Computed values

## m-zirconia, Pd_i diffusion, path: the lowest for long-range travel within one plane, charge +2
DFT-r2SCAN results
remark: a rival form or path lies close; not checked against measurements
migration energy Em at ΔV/V0 = -1.5% (hydrostatic): 3.800 eV
migration energy Em at ΔV/V0 = +1.5% (hydrostatic): 3.288 eV
migration barrier Em (ε_biaxial = -2%, (001) plane): 2.963 eV
Em under [100] uniaxial stress at -1% strain: 3.583 eV
Em under [100] uniaxial stress at +1% strain: 3.463 eV

## hexagonal molybdenum monocarbide (P-6m2, hexagonal), vacancy-mediated manganese diffusion, substitutional on the C site, paired with V_C
DFT-r2SCAN results
remark: not checked against measurements; activation energies built on it missed their lab check
barrier to migration parallel to the (001) plane: 2.65 eV
Em (3D), upper bound: 4.37 eV
highest transition-state energy among the impurity hops, referenced to the ground-state impurity–vacancy complex: 1.51 eV

## perovskite SrZrO3 supercell of 8 formula units with 1 Zr replaced by Mg and another 2 by Nb, lowest-energy arrangement found, stress-free relaxation, SG P-1, pseudocubic axes chosen so a ≤ b ≤ c, single domain at 0 K with strain fixed
r2SCAN+rVV10 with PBEsol's Born charges and ε∞ results
remark: this method missed its lab check
directionally averaged static relative permittivity εr: 43.8
static κ along the a axis: 45.8
static dielectric constant along b: 45.0
static k value in the c direction: 40.5

## perovskite KTaO3 with 4 Nb for Ta in 8 formula units, one quasi-random cell, stress-free, space group Cc, pseudocubic axes a ≤ b ≤ c
DFT-PBEsol results
remark: not checked against measurements; the cell is polar, so this may be a frozen ferroelectric's response; the soft mode is very sensitive to the pseudopotentials; includes local shifts around the defects
ionic polarisation using formal charges: 15.3 μC/cm2

## CH3 on NbSi2(10-12) with Si termination and an I precoverage of 5.2 per nm², supercell area of 1.53 nm²
optB88-vdW//rev-vdW-DF2 results
remark: the same calculation in rev-vdW-DF2 missed its lab check on clean surfaces
adsorption energy ΔE_ads (exothermic negative): -2.59 eV
adsorption energy difference from the bare surface (positive if weaker): -0.11 eV

## bare wurtzite ZnO(10-10), N atom (in C4H13N2Si; bonded to 2 C and Si, and to Zn of the surface) of the adsorbed product of the step SiH(NMe2)3 → SiH(NMe2)2* + NMe2*, coverage 0.75 per nm²
HSE06 ΔSCF on r2SCAN+rVV10 geometries results
remark: its lab check passed, but had no case like this; the product may have lower forms
binding energy Eb of the nitrogen 1s level with respect to the vacuum level of the surface without adsorbates (calibrated to one measured line): 405.13 eV

## orthorhombic Rh2Si (Pnma, orthorhombic), interstitial carbon atom paired with a vacant rhodium site, vacant Rh 4c position whose closest neighbor is Si, 2.39 Å away
DFT-r2SCAN results
defect relaxation volume (192-site supercell): 4.6 Å³
nearest defect atom–Rh distance: 1.89 Å
distance from the C defect atom to the center of the vacant site: 1.90 Å
QTAIM charge of the C defect atom: -1.05 e

## parallel-plate capacitor of wurtzite-type Al0.67Sc0.33N(0001) with both Pt(111) plates grounded, 8 cation planes thick, ordered alloy with zigzag chains of the rarer cation, fcc Pt strained to fit the film, abrupt single-domain model, with Sc in place of all the outermost cations at its top interface, at the top electrode
spin-polarized r2SCAN+rVV10 on geometries relaxed without spin results
remark: the same calculation in r2SCAN+rVV10 missed its lab check; includes any change in the interface's bonding
n-type Schottky barrier for P away from the electrode relative to P toward it: -0.77 eV

## O vacancy near an interface of the HfO2/SiO2/Si(001) stack, within amorphous SiO2, 0.8 Å from interface 3 (second SiO2/HfO2 boundary), site bound to 2 Hf + 1 Si
TASK results
remark: one site in one model; a metastable level in HSE06; not converged with the cell's size; the same calculation in HSE06 missed its lab check
+2/+1 trap level above the silicon valence band edge: 0.30 eV

## rhombohedral perovskite lanthanum aluminate, magnesium incorporated on the aluminum sublattice paired with an interstitial hydrogen atom, charge 0, C1 symmetry, local vibrational mode: the 2nd highest of 4, a bend or wag of H across its bond to O
PBEsol at r2SCAN's lattice results
remark: may depend on the cell's size and k-points
harm. freq.: 1312 cm^-1

## the reaction Ru(CH2CHCH2)2(cod)* → Ru(cyclo[CCH2CH2CHCHCH2CH2CH])(CH2CHCH2)2* + H* on Ru(0001) precovered with 7.5 CO per nm², 1.59 nm² cell, cod: 1,5-cyclooctadiene
harmonic transition-state theory on rev-vdW-DF2 results
remark: this method missed its lab check on clean surfaces' barriers; the barrier may be too high, as the path starts above the reactants' lowest state; any barrier to entering the layer is left out; may be too fast, as any rise to the separated fragments isn't counted
log10 of the reactive sticking probability at 300 °C, assuming no blocking by the layer: -1.6

## w-aluminum nitride, oxygen incorporated on the nitrogen sublattice paired with zirconium incorporated on the aluminum sublattice, charge +1, spin 1/2, about Cs symmetry, nucleus: Al with 4 N at 1.87 to 1.90 Å, 3.3 Å from the atom with the most spin
PBEsol on HSE06 geometries results
aluminum-27 nuclear quadrupole coupling eQV_zz/h: -1.97 MHz
site spin magnetisation (Voronoi-cell integration): 0.018 electrons

## the aqueous cleavage of the In-N bond of [In(OH)3-NH2]⁻ (a cluster model of InN in an alkali) by HF, 3 further explicit waters, etchant at 1 mol/L, a path on which the metal first binds the new group
LC-ωPBE-D3(BJ)/SMD//B3LYP-D4 results
remark: this method missed its lab check; includes the metal's uptake of water; the metal may hold too few waters
relative Gibbs energy of the post-reaction complex (25 °C, separated reactants as zero): -73.9 kJ/mol

## alpha-quartz GeO2 (P3121), F on O's site next to a vacancy of O, charge 0, spin 1/2, about C1 symmetry, nucleus: F with 1 Ge at 1.73 Å, part of the defect, 3.17 Å from the atom with the most spin
DFT-HSE06 results
remark: this charge is never the stable one; in a test radical the isotropic part was over 25% off the all-electron value
Fermi contact hyperfine constant for ¹⁹F: 21.2 MHz
anisotropic ¹⁹F hyperfine constant b (A∥ = a + 2b): 4.46 MHz

## Al(CH3)Cl* → Al(CH3)* + Cl* on Ni(111)
optB88-vdW//rev-vdW-DF2 results
remark: the same calculation in rev-vdW-DF2 missed its lab check; the saddle is mainly another motion than the bond's breaking
transition-state energy relative to the adsorbed reactant: 0.10 eV

## monoclinic HfO2 (P21/c), C on O's site next to Lu on Hf's site, charge +2, spin 1/2, on the O site with 3 Hf at a mean 2.08 Å, about C1 symmetry, nucleus: O with 1 C at 1.41 Å and 3 Hf at 2.22 to 2.53 Å, 1.41 Å from the atom with the most spin
DD-PBE0 on HSE06 geometries results
¹⁷O Fermi contact term: -8.79 MHz
¹⁷O anisotropic HFCC A_aniso (A∥ = A_iso + 2A_aniso): -14.3 MHz
¹⁷O quadrupole coupling constant: -7.70 MHz
site spin magnetisation (Voronoi-cell integration): 0.088 electrons

## Ir (Fm-3m), free-standing 2.04 nm diameter [100] nanowire, 88 atoms per repeat
PBEsol on rescaled r2SCAN geometries results
remark: this method missed its lab check on elements' work functions
work function Φ: 5.24 eV

## 2-atom rhenium nucleus on the surface of monolayer MoTe2, putative global minimum, unreacted with the surface
r2SCAN+rVV10 results
remark: this method missed its lab check; an atom lies within the surface; includes the cost of raising sunken adatoms to the surface; rests on an intact structure that is metastable against reacting with the surface
Eb/n relative to isolated adatoms (positive = attractive): -1.94 eV
detachment energy of one atom to an isolated adatom: -3.88 eV

## uncovered (110) face of tantalum, reacted H2O2 (split into 2 × OH (on Ta)), adsorption density 0.81 nm⁻²
r2SCAN on r2SCAN+rVV10 geometries results
remark: other products may be lower
work function after adsorption: 4.14 eV

## a-Ga-Zn-O (cation ratio Ga:Zn = 1:2), Zn atom (bonded to 4 O; 3.92 Å from the defect) at an O vacancy with one H 4.0 Å away (charge -1; as H on metal; the missing O was bonded to 1 Ga and 2 Zn; the metals nearest to the vacant site are Zn at 1.4 Å, Zn at 1.7 Å, Ga at 2.1 Å, Ga at 3.1 Å and Zn at 3.2 Å)
DFT-r2SCAN results
remark: such values missed their lab check; a learned potential made the glass; metals trap two of the electrons, and in HSE06 such forms are almost never as stable as charge +1; the sign means little, as η is near 1
nuclear quadrupole coupling constant C_Q of ⁶⁷Zn: 19.6 MHz
EFG tensor asymmetry: 0.98

## β-Si3N4(0001) surface terminated with 6.0 NH2 and 6.0 NH per nm², band of the bend of CH bonded to two C (the 7th highest in wavenumber of 9 such; one mode per cell) at the reacting site after the step N-H* + SiPh(OMe)3 → N-SiPh(OMe)2* + MeOH, 1.5 nm² surface cell
DFT-PBEsol results
remark: not checked against measurements; the product may have lower forms; rough, from few k-points
total in-plane IR intensity per cell (both components added): 3.1 km/mol

## a-InGaZnO (In:Ga:Zn = 1:4:1), Ga atom (bonded to 6 O; 3.82 Å from the defect) at an O vacancy holding two H (charge +2; as one H on metal and a hydroxyl; the missing O was bonded to 1 In, 1 Ga and 1 Zn; nearest metals Ga at 2.0 Å, In at 2.2 Å, Zn at 2.2 Å, Ga at 3.2 Å and Ga at 3.8 Å)
DFT-r2SCAN results
remark: not checked against measurements; a learned potential made the glass; without the cell's charged background, about 0.2 eV higher per unit of positive charge; with the core hole its sign may differ
initial-state Ga 1s core-level shift (CLS) from the mean Ga binding energy in the defect-free film: 0.43 eV
initial-state ΔBE(Ga 1s) vs. the same atom without the defect: 0.11 eV

## cubic yttrium oxide (Ia-3, cubic), fluorine incorporated on the oxygen sublattice paired with zirconium incorporated on the yttrium sublattice, charge -1, spin 1/2, on the Y site with 6 O at a mean 2.28 Å, about C1 symmetry, nucleus: O with 4 Y at 2.22 to 2.30 Å, 4.07 Å from the atom with the most spin
DFT-HSE06 results
¹⁷O Fermi contact term: -17.2 MHz
¹⁷O anisotropic HFCC A_aniso (A∥ = A_iso + 2A_aniso): -3.75 MHz
¹⁷O quadrupole coupling constant: 0.91 MHz
asymmetry parameter of the electric-field-gradient (EFG) tensor: 0.81
site spin magnetisation (Voronoi-cell integration): 0.070 electrons
local s-channel spin population (PAW-sphere projection): 0.002 electrons

## gas-phase reaction La(Me-amd)3 + H2O → La(OH)(Me-amd)2 + HMe-amd, Me-amd: N,N'-dimethylacetamidinato
ωB97M-V//PBE0-D3(BJ) results
remark: not checked against measurements
reaction free energy at 298 K and 1 bar: -6 kJ/mol
reaction free energy at 500 K and 1 bar: -15 kJ/mol
reaction free energy at 700 K and 1 bar: -25 kJ/mol

## F_N in the TiN(001)/a-HfO2/TiN(001) stack, at interface 1 in the electrode's terminating plane, bound to 5 Ti, defect density 8.6×10¹³ per cm²
DFT-PBEsol results
remark: one site in one model; only its sign was checked against measurements
ΔΦe, positive for increasing effective work function: -0.06 eV

## ordered Hf0.5Zr0.5O2 (Pc, monoclinic), scandium incorporated on the hafnium sublattice paired with silicon incorporated on the hafnium sublattice, polar orthorhombic phase, Hf and Zr in alternate (001) planes, charge 0, spin 1/2, about C1 symmetry, nucleus: O with 1 Si at 1.88 Å, 1 Hf at 2.10 Å and 1 Zr at 2.24 Å, 2.21 Å from the atom with the most spin
DFT-HSE06 results
remark: a lower, rearranged state exists
local p-channel spin population (PAW-sphere projection): 0.213 electrons

## organosilicate glass (SiCOH) with 25% of the bridging O atoms replaced by CH2 (Si32C16O48H32 supercell), reaction Si-C + HBr → Si-Br + H-C of one molecule with one Si-C bond, single typical site: bond length 1.84 Å, Si under attack with 3 O and 1 C neighbors, departing C with 2 H and 2 Si neighbors and angles to the bond of 110°, 110° and 110°
r2SCAN+rVV10 results
remark: barely checked against measurements; the glass is a bond-switching model; probably about 0.2 eV too low, to judge by coupled cluster on molecules
saddle-point energy (isolated molecule + pristine glass taken as zero): 1.72 eV
activation barrier ΔE‡ referenced to the molecule's most stable precursor state at the bond: 2.23 eV

## Al_In-F complex near the a-HfO2/a-In2O3 interface, 6.7 Å into the a-In2O3 from interface 1
HISS results
remark: one site in one model; shallow levels aren't counted; includes a wider rearrangement of the stack; a charge that is stable in HSE06 wasn't tried in r2SCAN
q(EF = E_VBM), a-In2O3: 2 e
most stable charge state when EF lies at the CBM of a-In2O3: -1 e

## polar orthorhombic (Pca21) Hf0.5Zr0.5O2 with Sr on 3.12% of the cation sites and compensating vacancies on 1.56% of the O sites, (111) film at +2% biaxial strain, one quasi-random Zr16Hf15SrO63 cell, uniform polarization reversal through the tetragonal structure
DFT-r2SCAN results
remark: not checked against measurements; the tetragonal structure is no minimum here, so the path may pass by others
ΔEsw (switching barrier): 34.5 meV per formula unit
total energy change on polarization reversal with the dopant configuration frozen: 15.2 meV per formula unit
Ps = ΔP/2 along the c axis: 40.1 μC/cm2

## diffusion of the pair of substitutional Cl and a vacancy on Co sites along the Σ11 (113)[1-10] symmetric tilt grain boundary in fluorite CoSi2
DFT-r2SCAN results
remark: not checked against measurements; a path might leave an antisite behind; a lower path may exist
migration energy along [1-10]: 3.71 eV
migration energy along [33-2]: 4.22 eV
migration barrier along the easiest direction, referenced to bulk: 0.99 eV
migration barrier in the easiest direction minus the bulk's, plus the segregation energy: -1.59 eV

## thermal ALD of NiAl on Al/Ni-terminated NiAl(110) from Ni(iPr-amd)2, then Al(CH3)2Cl, then H2, doses: 10 Pa for 2 s then 100 Pa for 10 s then 100 Pa for 10 s, with 5 s purges, iPr-amd: N,N'-diisopropylacetamidinate
a mean-field microkinetic model on optB88-vdW//rev-vdW-DF2 (worse than guessing on published processes) results
remark: this model missed its lab check; the precursor already loosens a ligand as it lands; the model has no sink for the precursor's carbon, so any that stays limits growth; no growth of NiAl, with solid AlN favoured; that may be false, as this functional puts deposition too far uphill
net growth per cycle of aluminum at a deposition temperature of 100 °C: 0.00 atoms/nm²
net growth per cycle of nickel at a deposition temperature of 100 °C: 0.015 atoms/nm²
net growth per cycle of aluminum at a deposition temperature of 200 °C: 0.031 atoms/nm²
net growth per cycle of nickel at a deposition temperature of 200 °C: 0.029 atoms/nm²

## diamond cubic silicon, substitutional platinum impurity paired with an interstitial lithium atom, charge 0, spin 1/2, about C1 symmetry, nucleus: Pt with 4 Si at 2.34 to 2.36 Å and 1 Li at 2.50 Å, part of the defect and with the most spin
r2SCAN on HSE06 geometries results
remark: transition-metal guests' couplings missed their lab check; the ground state is unsure; the orbital term is left out, and may be large; in a test radical the isotropic part was over 25% off the all-electron value
¹⁹⁵Pt dipolar hyperfine constant A_dip (A∥ = A_iso + 2A_dip): 244 MHz